Calculated properties

## (11$\bar{2}$0) hexagonal YNbN$_2$S surface (P$\bar{6}$m2), 5.5 Å film
DFT (PBE) results
CBM depth below vacuum: 4.31 eV

## zinc-blende SnGe
DFT (r2SCAN) results
density of states within about 0.4 eV of the Fermi energy: 0.037 states/eV per atom
arithmetic mean of the Voigt and Reuss shear moduli: 35.87 GPa
Young's modulus (Voigt–Reuss–Hill average): 88.37 GPa
C11: 89.17 GPa
C12: 37.77 GPa
C44: 44.86 GPa

## monoclinic NbW$_2$Mo (P2/m), Hf$_{Nb}$ defect, under +1% of biaxial strain in the (001) plane (on the ordered crystal's own axes), 12.5% Hf
WC results
density of states within about 0.4 eV of the Fermi energy: 0.467 states/eV per atom

## Sc3Al2N5 (C2/m), (100) surface, 17.7 Å film
DFT (PBE) results
calculated E$_{gap}$: 0.34 eV

## trigonal Mo$_4$Cr$_4$CN$_7$ (P3m1)
DFT (r2SCAN) results
remark: doubtful
ΔH$_f$: -0.41 eV atom⁻¹

## (11$\bar{2}$0) hexagonal HfMoN$_2$ surface (P$\bar{6}$m2), 8.8 Å film
AM05 results
calculated E$_{gap}$: 0.00 eV

## cubic Li$_3$As (Fm$\bar{3}$m)
TPSS results
calculated E$_{gap}$: 1.29 eV

## rhombohedral Ru$_4$GeSi$_3$ (R3), V$_{Ru}$ (q = 0) defect (next to 2 Ge, 6 Ru and 5 Si), 32-atom cell, from the pure elements
BLYP results
remark: doubtful: it includes the strain energy of another functional's geometry
formation energy: 0.10 eV

## Ga3Al2As4Sb (Cm), Pb substituting for Ga (site 1 of 3), 1 in 9
r²SCAN+rVV10 results
calculated gap between the highest occupied and lowest unoccupied levels: 0.000 eV

## LiBaBi (P-6m2), (11-20) surface, 4.9 Å film
DFT (PBEsol) results
mean nearest-neighbour (NN) spacing: 2.908 Å
extent of the slab's atomic coordinates along the surface normal: 3.074 Å
shortest interatomic distance d$_{min}$: 2.655 Å

## (11$\bar{2}$0) rhombohedral ZrNbCN surface (R3m), 4.8 Å film
DFT (r2SCAN) results
calculated E$_{gap}$: 0.00 eV

## hexagonal NbS$_2$ (P6$_3$/mmc), two-dimensional (2D) nanosheet, 1 layer
WC results
work function: 6.15 eV